| formula | system | functional | remark | infrared intensity (per cell, field normal to the surface) [km/mol] |
|---|---|---|---|---|
| (101) surface of α-cristobalite SiO2 with 4.9 Q³ silanols/nm² | band of the symmetric C-H stretch of CH3 bonded to Si (2 modes per cell) at the reacting site after the step O-H* + SiMe3(NEt2) → O-SiMe2(NEt2)* + CH4, 1.6 nm² cell | r2SCAN+rVV10 | not checked against measurements; the product may have lower forms | 8.3 |